{"compound": "PdSr2RaO5", "space_group": "Immm, No. 71", "system": "ε_[010] = -1.6%, uniaxial", "method": "r²SCAN", "maximum distance from Ra to its first-shell neighbors [Å]": 2.968, "avg. transverse strain εT [%]": 0.326}